NaDyMgSe₃ (P2₁/c, no. 14)
functional: r2SCAN
bulk elastic modulus: 46 GPa

Ti₃BO(023) surface (Cmcm, no. 63)
functional: r2SCAN
work function Φ: 4.09 eV

Pd₉Zn₃B (P-3m1, no. 164)
functional: r2SCAN
volumetric mass density: 10.46 g/cm3
decomposition energy ΔEd (compound minus competing phases): 45 meV atom⁻¹
cohesive energy (E_coh): 4.02 eV/atom
D(EF): 0.67 per eV per atom

Cu₅Ta₄O₁₂ (C2/m, no. 12)
functional: r2SCAN
E_f: -2.09 eV/atom

Ac₂MgO₄ (I4/mmm, no. 139)
functional: r2SCAN
net magnetic moment μ: 0.00 μB per atom

BeWO4 (I-4)
functional: r²SCAN+rVV10
volumetric mass density: 3.98 g/cm3
decomposition energy ΔEd (compound minus competing phases): 96 meV atom⁻¹
cohesive energy (E_coh): 6.41 eV/atom

CaPtTeO₆ (P312, no. 149)
functional: r²SCAN+rVV10
net magnetic moment μ: 0.00 μB per atom

RbB₄CN₃ (Pmma, no. 51)
functional: r2SCAN
theoretical E_gap: 1.49 eV

Ba₄W₃O₁₂ (R-3m, no. 166)
functional: r²SCAN+rVV10
net magnetic moment μ: 0.00 μB per atom

Ba₃As₂S₆ (R3c, no. 161)
functional: r2SCAN
energy separation to the next conduction band at the CBM: 0.27 eV
smallest energy separation to the next band among states near the valence band maximum: 0.12 eV
lowest hole effective mass in any crystal direction: 1.29 m_0
mh* along the heaviest direction: 3.54 m_0
magnitude of the exchange splitting of the valence band edge: 0.00 eV
vertical energy spacing from the valence band edge to the next band below: 0.38 eV

tungstia(114) surface (I-42d, no. 122)
functional: r2SCAN
surface energy: 0.70 J/m^2

Hf2TlB3 (P-6m2)
functional: r2SCAN
volumetric mass density: 12.35 g/cm3
decomposition energy ΔEd (compound minus competing phases): 42 meV atom⁻¹
cohesive energy (E_coh): 6.33 eV/atom
D(EF): 0.32 per eV per atom

Ni₁₅CuSb₄ (P4/mmm, no. 123)
functional: r2SCAN
remark: the magnetic order is undecided
maximum on-site magnetic moment: 0.73 μ_B
magnetic polarization J: 0.06 T
absolute DOS spin polarization at EF: 10 %
E(lowest non-FM order) − E(FM): 0.0 meV per magnetic atom

Mg₂Nb₂O₇ (C2/m, no. 12)
functional: r²SCANh
net magnetic moment μ: 0.00 μB per atom

thallium(III) oxychloride (Pmmn, no. 59)
functional: optB86b-vdW
volume per atom: 21.4 Å³/atom

Cd₄ZnBe₃S₈ (Pc, no. 7)
functional: G0W0 with spin-orbit coupling
theoretical E_gap: 3.75 eV